ScCuSn [P63mc] by r2SCAN → formation energy per atom -0.59 eV/atom
calcium thioaluminate (CaAl₂S₄) [I-4, tetragonal] by r2SCAN → formation energy per atom -1.59 eV/atom
UCoC2 [P4/nmm] by r2SCAN → formation energy per atom -0.15 eV/atom
Ca2Cu2In [Immm] by r2SCAN → formation energy per atom -0.29 eV/atom
Si₃Ti₄W [P-31m, trigonal], non-spin-polarized by PBE → formation energy per atom -0.71 eV/atom
Tb2PdTl [Fm-3m] by PBE → formation energy per atom -0.54 eV/atom
Ir₃Si₅U₂ [Ibam, orthorhombic] by r2SCAN → formation energy per atom -0.86 eV/atom
BeF₅Sb [P1, triclinic] by r2SCAN+rVV10 → formation energy per atom -2.92 eV/atom
H₆LaRh [R-3m, rhombohedral] by r2SCAN → formation energy per atom -0.46 eV/atom
CsLiMnO₃ [Cmcm, orthorhombic] by r2SCAN+U → formation energy per atom -1.92 eV/atom
AgBSe₄Tl₂ [Cm, monoclinic] by r2SCAN+rVV10 → formation energy per atom -0.20 eV/atom
AsMg₃Sb [P3m1, trigonal] by r2SCAN → formation energy per atom -0.61 eV/atom